First-principles data

According to DFT-PBEsol, PdGa2 (Fm-3m, no. 225) has a C44 of 24.18 GPa, a Poisson's ratio from the Hill-averaged bulk and shear moduli of 0.419, an isotropic aggregate V_P of 4.098 km s⁻¹, a v_t (polycrystal) of 1.533 km s⁻¹ and a θ_D from the mean sound velocity of 201.0 K.
At the MACE-MPA-0 (machine-learned potential) level, Na3ClBr2 (P-3m1, no. 164) shows a C44 of 14.07 GPa, a Poisson's ratio from the Hill-averaged bulk and shear moduli of 0.243, an isotropic aggregate V_P of 3.637 km s⁻¹, a v_t (polycrystal) of 2.118 km s⁻¹ and a θ_D from the mean sound velocity of 235.7 K.
At the DFT-PBEsol level, PbMoSe4 (I41/a) shows a C44 of 5.74 GPa, a Poisson's ratio from the Hill-averaged bulk and shear moduli of 0.398, an isotropic aggregate V_P of 2.791 km s⁻¹, a v_t (polycrystal) of 1.151 km s⁻¹ and a θ_D from the mean sound velocity of 128.4 K.
At the PET-MAD-S 1.6 (machine-learned potential) level, Mg3ZrRh4 (R-3m, no. 166) shows a C44 of 71.85 GPa, a Poisson's ratio from the Hill-averaged bulk and shear moduli of 0.267, an isotropic aggregate V_P of 5.436 km s⁻¹, a v_t (polycrystal) of 3.063 km s⁻¹ and a θ_D from the mean sound velocity of 408.0 K.